Formula, Symmetry, Case, Method, Surface formation energy [J m-2]
tetragonal CdI(001) surface, I4/mmm, -, r2SCAN+rVV10, 0.14
BaCa2LaSi2, P4/nmm, (001) surface, DFT-PBE, 0.34
SrCu2Si2, I4/mmm, (103) surface, DFT-r2SCAN, 1.00
NaCl-type SnAs(100) surface, -, -, DFT-r2SCAN, 0.38